Simulation summary

Within r²SCAN+SOC, ZrAu$_{2}$CuZn$_{2}$ (space group C2/m) is found to have a density of states within about 0.4 eV of the Fermi level of 0.489 states/eV per atom.
Within WC, CoGaGe (space group P4/nmm) is found to have a density of states within about 0.4 eV of the Fermi level of 0.471 states/eV per atom, a spin polarisation near the Fermi level of 6.64 % and a largest spin moment on one atom of 0.533 μB.
Within SOGGA, AgPSe (space group Pnma) is found to have a density of states within about 0.4 eV of the Fermi level of 0.155 states/eV per atom.
Within HSEsol, YHfIr$_{2}$ (space group P4/mmm) is found to have a density of states within about 0.4 eV of the Fermi level of 0.434 states/eV per atom.